Calculated properties

| Crystal | Symmetry | System | Method | Remark | Result |
|---|---|---|---|---|---|
| 4H-SiC | P63mc | interstitial H next to interstitial O, in its lowest form at each charge | DD-r²SCAN | not checked against measurements | relaxation volume (charge state +1, electron reservoir at the VBM) 11.3 Å^3; charge-state +1 relaxation volume, Fermi level pinned to the conduction band edge 11.7 Å^3; biaxial strain coefficient of the formation energy ((001) plane, tensile strain positive) in charge state +1, Fermi energy at the valence-band maximum -368 meV/%; lowest slope of formation energy vs. tensile strain among defect orientations, uniaxial stress along [100], charge +1, Fermi level at the valence band maximum -191 meV/%; max. dE_f/dε over orientations (uniaxial stress ∥ [100], tensile ε > 0, q = +1, EF = E_VBM) -57 meV/% |
| pristine TiN(100) | - | reaction BuCHCH2 → C6H11* + H* (by C-H scission, on the surface's metal atoms; BuCHCH2 = 1-hexene), in-plane cell area 1.16 nm² | rev-vdW-DF2//r²SCAN+rVV10 | r2SCAN+rVV10 missed its lab check on barriers; crowded by its periodic images | barrier height measured from the adsorbed state 1.39 eV |
| P2O5-SiO2 glass with an atomic ratio Si:P of 8:1 (model composition Si₃₂P₄O₇₄) | - | reaction Si-O + NH3 → Si-NH2 + H-O of one molecule with one Si-O bond, at one 1.63 Å bond picked for a low transition state and for a low product, with the attacked Si bonded to 4 O, and the leaving O to 1 P and 1 Si at an angle of 155° to the bond | r²SCAN+rVV10 | barely checked against measurements; the glass is a bond-switching model; probably about 0.2 eV too low, to judge by coupled cluster on molecules; a higher saddle may lie on the way | saddle-point energy (isolated molecule + pristine glass taken as zero) 0.34 eV; activation barrier ΔE‡ referenced to the molecule's most stable precursor state at the bond 1.08 eV |
| wurtzite ZnO co-doped with Li (4.17% of cation sites) and Ga (4.17% of cation sites) | - | stress-free, Zn₄₄Li₂Ga₂O₄₈ SQS supercell, one configuration | r2SCAN meta-GGA | not checked against measurements | a 3.230 angstrom; c-axis lattice parameter 5.197 angstrom |
| reaction RuCp2(g) + 2 HCHO(g) → Ru(s) + 5 C2H2(g) + 2 CO(g) + 2 H2(g) | - | - | ωB97M(2) with measured sublimation enthalpies | the same calculation in ωB97M-V missed its lab check | 298 K reaction enthalpy 10.21 eV |
| amorphous TiO2 | - | reaction Ti-O + H2 → Ti-H + H-O of one molecule with one Ti-O bond, at one 1.82 Å bond picked for a low product, with the attacked Ti bonded to 5 O, and the leaving O to 2 Ti at an angle of 146° to the bond | PBE0-D3(BJ) on r²SCAN+rVV10 geometries | a learned potential made the glass | calculated gamma-point energy gap of the simulation cell before exposure to the molecule 4.96 eV; calculated zone-center band gap of the supercell with the intact molecule next to the reaction site 4.94 eV |
| monoclinic Ga₂O₃ | - | Al_Ga-Gaᵢ associate, charge +3, on the Ga site with 4 O at 1.84 to 1.87 Å, atom: Al with 6 O at 1.79 to 2.14 Å and 1 Ga at 2.49 Å, part of the defect | r2SCAN meta-GGA | - | ground-state Bader charge of Al 2.51 e |
| SiMe4 adsorbed on amorphous Al2O3 with 7.2 OH per nm² | - | coverage 0.90 per nm², intact | rev-vdW-DF2//r²SCAN+rVV10 | not checked against measurements; one small patch, and a learned potential made the glass; the surface is metastable, as it has a lower form | E_ads (negative for stable adsorption) -0.49 eV |
| dried amorphous SiO₂ surface with strained, exposed Si and a free OH density of 1.4 nm⁻² | - | B atom (bonded to 3 F, and to O of the surface) of intact adsorbed BF3, coverage = 0.69/nm2 | r²SCAN ΔSCF on r²SCAN+rVV10 geometries | not checked against measurements; one small patch, and a learned potential made the glass; the surface is metastable, as it has a lower form; at best metastable, as a reacted form is lower | XPS chemical shift of B 1s vs. B bonded to 3 F in BF₃(g) -3.28 eV; ΔBE_initial(B 1s) vs. B bonded to 3 F in BF₃(g) -1.34 eV; core-hole screening part of the B 1s CLS relative to B coordinated to 3 F in an isolated BF₃ molecule -1.94 eV |
| reaction Rh(C2H4)(Cp)* → Rh(C2H4)* + (Cp)* on Rh(211) | - | - | optB88-vdW//rev-vdW-DF2 | the same calculation in rev-vdW-DF2 missed its lab check; no saddle, as the path falls straight to the products | activation energy along the proposed path, from the adsorbed reactant 0.04 eV |
| pristine Cu(111) | - | tricarbonyl(1,3-cyclohexadiene)ruthenium adsorbed, in-plane cell area 0.88 nm² | transition-state theory on r²SCAN+rVV10 | a lower, reacted state exists | Arrhenius activation energy for molecular desorption (250 °C) 1.11 eV; lg(A/s⁻¹) for desorption of the undissociated molecule, T = 250 °C 18.4; common logarithm of k_des in s⁻¹ for the molecularly adsorbed species leaving intact at 150 °C 5.2; common logarithm of k_des in s⁻¹ for the molecularly adsorbed species leaving intact at 250 °C 7.7; common logarithm of k_des in s⁻¹ for the molecularly adsorbed species leaving intact at 350 °C 9.4; common logarithm of k_des in s⁻¹ for the molecularly adsorbed species leaving intact at 450 °C 10.6 |
| borosilicate glass with an atomic ratio B:Si = 4:15 (modeled as Si₃₀B₈O₇₂) | - | one H2 molecule, TS at one cell's bottleneck, 8 Si/2 B/10 O ring, center 2.05 Å from nearest undisplaced glass atom, min. contact H–O 2.27 Å | r²SCAN+rVV10 | the glass is a bond-switching model | highest harmonic frequency from the guest-only partial Hessian 4480 1/cm; 2nd highest harmonic frequency of the guest (host atoms fixed) 770 1/cm; 3rd largest harmonic wavenumber of the guest species with the host immobilized 400 1/cm; 4th highest harmonic normal-mode frequency of the gas species with the glass network fixed 310 1/cm; 5th highest harmonic normal-mode frequency of the gas species with the glass network fixed 240 1/cm |